Computed values

compound; space group; theory; result
BeTe2; Pa-3; PBEsol0; calculated minimum direct band gap 1.100 eV
ilmenite-type ZnGeO3; R-3; DFT (PBEsol); E_f -1.65 eV per atom
CoNi3Ge2Si2; Pm, monoclinic; DFT (r2SCAN); volume per atom 12.5 Å³/atom
Al2PAs; Cm; hybrid DFT (HSE06); calculated minimum direct band gap 2.569 eV